When the recoil ejection of Hf from the surface of rearranged form of bare monoclinic HfO2(001), then modified (O replaced by 2 Cl: 2.8 per nm²) (kick along the outward normal to the Hf atom, which has 4 Hf-O and 2 Hf-Cl bonds to the surface and lies 3.39 Å below the highest atom, 1.06 nm² cell at 0 K, one trajectory after a recoil of 15.22 eV, the departing fragment being the kicked atoms with any ligands that hung on them, less any that have broken away) is calculated with r2SCAN molecular dynamics (remark: may be off, as the trajectory didn't conserve energy well), the rise of the departing fragment (at 192.31 fs) is 3.51 Å, the rise of the departing fragment (at 291.3 fs) is 4.02 Å, the rise of the departing fragment (at 354.3 fs) is 4.51 Å, the rise of the departing fragment (at 405.3 fs) is 5.00 Å, the rise of the departing fragment (at 483.82 fs) is 5.51 Å and the rise of the departing fragment (at 549.82 fs) is 6.01 Å.